First-principles data

Crystal; Space group; System; Method; Remark; Result
orthorhombic manganese selenide (MnSe); Pmc21; [100] axis strained by -3%, remaining dimensions unchanged; PET-OMat-S+D3(BJ) (machine-learned potential); doubtful; "strain energy E_s 4.592 meV per atom; σ (uniaxial, tension positive) -1.985 GPa"
cubic LaAlO3; Pm-3m; -; GGA-PBE; doubtful; direction-averaged hole mass m_h (harmonic mean) 0.913 m0